{"compound": "Ca₂TaTe₄", "space_group": "#2", "method": "r²SCAN", "mass per unit volume [g cm⁻³]": 5.71, "ΔE vs. competing phases [meV/atom]": 75, "atomization energy per atom [eV per atom]": 4.24, "DOS at E_F [per eV per atom]": 0.19}
{"compound": "MnScO₃", "space_group": "#9", "method": "r²SCAN+U", "mass per unit volume [g cm⁻³]": 4.48, "experiment": "MnScO3 (P63cm): density 4350 kg/m³"}
{"compound": "KV₃Si₆O₁₇", "space_group": "#8", "method": "r²SCAN+U+rVV10", "mass per unit volume [g cm⁻³]": 3.00, "ΔE vs. competing phases [meV/atom]": 18}
{"compound": "Fe₅Co₄Ge", "space_group": "#166", "method": "r²SCAN", "mass per unit volume [g cm⁻³]": 8.52, "ΔE vs. competing phases [meV/atom]": 8, "atomization energy per atom [eV per atom]": 4.79, "DOS at E_F [per eV per atom]": 0.24}
{"compound": "CrSi", "space_group": "P213", "method": "r²SCAN", "mass per unit volume [g cm⁻³]": 5.39, "atomization energy per atom [eV per atom]": 4.25, "DOS at E_F [per eV per atom]": 0.392, "experiment": "density 5.43 g/cm³ (pycnometry)"}
{"compound": "TiNbCrMnNi", "space_group": "#8", "method": "r²SCAN", "mass per unit volume [g cm⁻³]": 7.17, "ΔE vs. competing phases [meV/atom]": 82, "atomization energy per atom [eV per atom]": 4.59, "DOS at E_F [per eV per atom]": 0.75}
{"compound": "Li₇NiPd₁₂B₄", "space_group": "#146", "method": "r²SCAN", "mass per unit volume [g cm⁻³]": 7.68, "ΔE vs. competing phases [meV/atom]": 34, "atomization energy per atom [eV per atom]": 4.13, "DOS at E_F [per eV per atom]": 0.38}
{"compound": "SrCaMnTiO₆", "space_group": "#7", "method": "r²SCAN", "mass per unit volume [g cm⁻³]": 4.90, "atomization energy per atom [eV per atom]": 5.90}
{"compound": "AlVBO₅", "space_group": "#14", "method": "r²SCAN+U", "mass per unit volume [g cm⁻³]": 3.96, "ΔE vs. competing phases [meV/atom]": -2}
{"compound": "Ag₂PbCdTe₄", "space_group": "#82", "method": "r²SCAN+rVV10", "mass per unit volume [g cm⁻³]": 6.36, "ΔE vs. competing phases [meV/atom]": 111, "atomization energy per atom [eV per atom]": 2.77, "DOS at E_F [per eV per atom]": 0.12}
{"compound": "yttrium dititanate", "space_group": "#4", "method": "r²SCAN", "mass per unit volume [g cm⁻³]": 4.98, "ΔE vs. competing phases [meV/atom]": -19, "atomization energy per atom [eV per atom]": 7.06, "experiment": "Y2Ti2O7 (pyrochlore, Fd-3m): density 5.03 g/cm³ (directly measured density)"}
{"compound": "Li₂Mg₉Ni₄HfO₁₆", "space_group": "#139", "method": "r²SCAN", "mass per unit volume [g cm⁻³]": 5.02, "ΔE vs. competing phases [meV/atom]": 29, "atomization energy per atom [eV per atom]": 5.29}
{"compound": "Cs₂Ag₂PaTe₄", "space_group": "#21", "method": "r²SCAN+rVV10", "mass per unit volume [g cm⁻³]": 5.91, "ΔE vs. competing phases [meV/atom]": 132, "atomization energy per atom [eV per atom]": 3.58}
{"compound": "HfTiN2", "space_group": "R-3m", "method": "r²SCAN", "mass per unit volume [g cm⁻³]": 9.94, "ΔE vs. competing phases [meV/atom]": 34, "DOS at E_F [per eV per atom]": 0.39}
{"compound": "BeSnBi₂", "space_group": "#164", "method": "r²SCAN+rVV10", "mass per unit volume [g cm⁻³]": 7.81, "ΔE vs. competing phases [meV/atom]": 146, "atomization energy per atom [eV per atom]": 2.97, "DOS at E_F [per eV per atom]": 0.23}
{"compound": "Fe₇As₁₆", "space_group": "#12", "method": "r²SCAN", "mass per unit volume [g cm⁻³]": 7.28, "atomization energy per atom [eV per atom]": 3.47, "DOS at E_F [per eV per atom]": 0.047}
{"compound": "NbCrAs₂", "space_group": "#164", "method": "r²SCAN", "mass per unit volume [g cm⁻³]": 7.01, "ΔE vs. competing phases [meV/atom]": 47, "atomization energy per atom [eV per atom]": 4.47, "DOS at E_F [per eV per atom]": 0.44}
{"compound": "La₂YCuO₅", "space_group": "#11", "method": "r²SCAN", "mass per unit volume [g cm⁻³]": 5.88, "ΔE vs. competing phases [meV/atom]": 62, "atomization energy per atom [eV per atom]": 6.50}
{"compound": "Sr₂AlSbO₅", "space_group": "#29", "method": "r²SCAN", "mass per unit volume [g cm⁻³]": 4.72, "ΔE vs. competing phases [meV/atom]": 37, "atomization energy per atom [eV per atom]": 5.41}
{"compound": "RuNb2O6", "space_group": "Pbcn", "method": "r²SCAN", "mass per unit volume [g cm⁻³]": 6.25, "ΔE vs. competing phases [meV/atom]": 82, "atomization energy per atom [eV per atom]": 6.39}
{"compound": "triuranium silicide", "space_group": "#139", "method": "PBEsol", "mass per unit volume [g cm⁻³]": 16.76, "ΔE vs. competing phases [meV/atom]": 8, "DOS at E_F [per eV per atom]": 2.05, "experiment": "U3Si (ε, body-centred tetragonal, I4/mcm): density 15.58 g/cm³ (theoretical density)"}
{"compound": "BaCu₃NbO₅", "space_group": "#2", "method": "r²SCAN", "mass per unit volume [g cm⁻³]": 5.97, "ΔE vs. competing phases [meV/atom]": 137, "atomization energy per atom [eV per atom]": 5.28}
{"compound": "LiCdBi", "space_group": "#216", "method": "r²SCAN+rVV10", "mass per unit volume [g cm⁻³]": 7.02, "atomization energy per atom [eV per atom]": 2.11, "DOS at E_F [per eV per atom]": 0.022}
{"compound": "IrZn₂Sb", "space_group": "#8", "method": "r²SCAN+rVV10", "mass per unit volume [g cm⁻³]": 10.76, "ΔE vs. competing phases [meV/atom]": 59, "atomization energy per atom [eV per atom]": 3.70, "DOS at E_F [per eV per atom]": 0.28}